First-principles data

## HI adsorbed on Al-terminated γ-TiAl(110)
detailed balance with unit sticking on optB88-vdW//rev-vdW-DF2 results
remark: the same calculation in rev-vdW-DF2 missed its lab check on binding energies
lg(k_des/s⁻¹) at T = 200 °C: 11.4
lg(k_des/s⁻¹) at T = 300 °C: 11.8
lg(k_des/s⁻¹) at T = 400 °C: 12.1